compound  space group  case  method  remark  theoretical bandgap energy [eV]
orthorhombic MgSO₄  #31  -  HSE  -  7.90
rhombohedral Al₃Ga₄PAs₆  #160  -  HSE  -  1.80
orthorhombic Zn₄CaSe₄Te  #44  +1.5% shear strain between [100] and [010]  HSE  -  2.01
cubic CaAg₂In intermetallic  #225  -  HISS  -  0.00
tetragonal LuTiSi (lutetium titanium silicide)  #129  -  HSE  -  0.00
rhombohedral ordered Zn₀.₂Cd₀.₈S₀.₄Se₀.₆  #160  -2% biaxial strain in the (0001) plane  DD-r2SCANH  -  1.91
tetragonal LiCd₂GaS₄ (lithium cadmium gallium sulfide)  #121  on the lattice of LiZn2GaS4  GGA-PBEsol  -  2.27
monoclinic Y₂SiGeO₇  #11  -  SOGGA11  -  5.44
TaGaSeCl4  C2  -  HSE  -  2.60
CrPd2Ni3P3  Amm2  -  r²SCAN  -  0.00
WAl2  Cmcm  at 1.5 GPa  r²SCAN  -  0.00
tetragonal CaGd₂InS (calcium gadolinium indium sulfide)  #123  -  r²SCAN  not the ground state  0.00